First-principles data

Compound; System; Method; Remark; Result
α-cristobalite SiO2(101) surface with 4.9 single silanols/nm²; "etch step (*O)Si(OH)3 + H2O(g) → *OH + Si(OH)4(g) (H2O breaking the last Si-O back bond, with a neighbouring group of the surface as the proton's relay; once the site has reacted with 2 H2O), 1.63 nm² supercell"; r2SCAN+rVV10; not checked against measurements; "energy change on adsorption of the intact reactant (negative if bound) -0.75 eV; ΣE(isolated products) − ΣE(isolated reactants) 0.80 eV; reaction energy from separated reactants to separated products at the most favorable site found 0.68 eV; ΔE_rxn from isolated reactants to adsorbed products (before desorption) -0.46 eV; desorption energy E_des of the volatile product 1.26 eV"
F-terminated Si(100)-(2×1), one F per dimer atom; "etch step F2(g) → F (on a further Si) + F (on the site's own Si and its neighbour Si), with the surface's Si-Si parted (the first reaction of F2 near the Si-O back bond of (*O)(*Si)(*SiF)SiF; O inserted in one of its back bonds), surface unit cell of 1.18 nm²"; r2SCAN+rVV10; not checked against measurements; "energy of adsorption before the reaction step (negative if bound) -0.18 eV; reaction energy referenced to the separated reactants -6.89 eV"